Relaxed structures from a DFT study of the gas-phase ligand exchange WOF4 + SiCl(CH3)3 → WOClF3 + SiF(CH3)3

They can include metastable forms and fragments. Learned potentials proposed many of the starting structures.

The products' complex (3 C, 1 Cl, 4 F, 9 H, 1 O, 1 Si and 1 W atoms, singlet), relaxed in ωB97X-D3(BJ):
20
pbc="F F F"
W -2.684 -0.488 -0.811
F -0.475 -0.917 -0.103
F -1.721 -0.504 -2.407
F -2.644 -2.338 -0.859
F -2.03 1.249 -0.588
O -4.229 -0.18 -1.353
C 1.213 0.992 -1.286
H 2.134 1.584 -1.157
H 0.387 1.682 -1.511
H 1.352 0.326 -2.152
Si 0.868 0.016 0.247
C 2.185 -1.229 0.631
H 3.129 -0.719 0.886
H 1.897 -1.859 1.487
H 2.376 -1.885 -0.233
C 0.392 1.047 1.708
H 1.247 1.666 2.027
H 0.094 0.413 2.557
H -0.446 1.715 1.464
Cl -3.045 -0.569 1.452

The reactants' complex (3 C, 1 Cl, 4 F, 9 H, 1 O, 1 Si and 1 W atoms, singlet), relaxed in ωB97X-D3(BJ):
20
pbc="F F F"
W 2.131 -2.095 0.687
F 3.591 -1.177 1.37
F 0.378 -2.346 0.087
F 2.489 -1.331 -0.972
F 1.464 -2.219 2.416
O 2.767 -3.623 0.476
C -0.245 0.263 -1.829
H -1.085 0.53 -2.491
H -0.099 -0.825 -1.875
H 0.664 0.752 -2.211
Si -0.63 0.828 -0.108
C -0.887 2.664 -0.009
H -1.79 2.946 -0.575
H -1.021 2.992 1.033
H -0.031 3.209 -0.436
C -1.987 -0.125 0.717
H -2.932 0.027 0.169
H -2.132 0.216 1.753
H -1.763 -1.201 0.728
Cl 1.118 0.516 1.069
